DFT results

We ran r2SCAN meta-GGA on Mg5CuAg6 [Immm] and found that its hyperbolic bandwidth is 0.00 eV and its mean imaginary dielectric constant ε₂ due to interband transitions at wavelengths of 800 to 2500 nm is 23.
When La2MgMnSe5 [Cmc21] is calculated with r2SCAN meta-GGA, the volume is 25 Å3/atom.
When Cu2Si [I41/amd] is calculated with r2SCAN meta-GGA, the density of states at the Fermi level is 0.25 per eV per atom.
When Li3BiO4 [P42/mnm] is calculated with r2SCAN meta-GGA, the formation energy relative to the convex hull is 0.0 meV/atom, the cohesive energy is 3.97 eV per atom, the D_calc is 6.08 g cm⁻³ and the SOC-corrected formation energy is -1.618 eV per atom.
We ran r2SCAN meta-GGA on ZnVTeO6 [C2/c] and found that its Curie point is 27 K, its T_MFA is 44 K, its Curie-Weiss temperature θ_CW is 44 K, its spin-wave bandwidth is 44 meV, its D_sw is 55 meV Å² and its exchange stiffness is 0.22 pJ/m.
When La3Au2Ga4 [C2/m] is calculated with r2SCAN meta-GGA, the 4s-projected electron count per Ga site in the occupied bands is 1.1, the centre of gravity of the occupied Ga 4s states with respect to the Fermi energy is -6.49 eV, the 4p-projected electron count per Ga site in the occupied bands is 2.2 and the centre of gravity of the occupied Ga 4p states with respect to the Fermi energy is -2.41 eV.
When Rb2IrF6 [P-3m1] is calculated with r2SCAN meta-GGA, the nearest-neighbour Ir–F distance is 1.95 angstrom and the nearest-neighbour Rb–F distance is 2.94 angstrom.
We ran r2SCAN meta-GGA on LaCoSn3 [I4mm] and found that its absolute value of the nuclear quadrupole coupling constant of cobalt is 30.2 MHz and its Co NQR frequency ν_NQR (highest line) is 6.46 MHz.